First-principles data

Task: estimate the DFT-r2SCAN result for NdP$_5$ in P2$_1$/m.
Answer: single-crystal elastic constant C44 35.1 GPa, single-crystal elastic constant C55 35.7 GPa, single-crystal elastic constant C66 40.4 GPa, single-crystal elastic constant C15 -20.9 GPa, single-crystal elastic constant C25 -3.1 GPa and single-crystal elastic constant C35 -12.6 GPa

Task: estimate the DFT-r2SCAN result for Na4BiIn3O8 in R-3m.
Answer: electron effective mass m$_n$* (density of states) 0.54 m_0, effective density of states in the conduction band at 300 K 9.8e+18 cm⁻³, gap to the next-higher conduction band 1.16 eV, hole mass 2.6 m_0, valence-band density-of-states effective mass 9.3 m_0 and N$_v$ at 300 K 7.2e+20 cm⁻³

Q: What does DFT-r2SCAN give for Y$_3$AgGa$_{12}$ in P4/mmm?
A: The plasma energy is 5.17 eV, the rms electron group velocity at E$_F$ is 7.82 ×10⁵ m/s, the ρ·λ is 15.4 ×10⁻¹⁶ Ω m², the minimum unscreened plasma frequency is 3.80 eV, the Drude plasma energy (maximum over directions) is 5.73 eV and the ρλ product along the best axis is 12.9 ×10⁻¹⁶ Ω m².

Q: What does r²SCAN+rVV10 give for Fr$_3$LaBr$_6$ in P4$_2$/m?
A: The mean Fr Bader volume is 43.2 Å3, the mean La Bader volume is 21.4 Å3 and the mean Br Bader volume is 42.4 Å3.